Calculated properties

TiC (space group Fm-3m), Sn migration by the vacancy mechanism, on C's site, paired with a vacancy of C; r²SCAN; Bader charge of Sn (at the transition state): -0.10 e; magnetic moment of Sn (at the transition state): 0 μB; relaxation volume (at the transition state): 24.5 Å³; shortest Sn-C distance (at the transition state): 2.18 Å; shortest Sn-Ti distance (at the transition state): 2.44 Å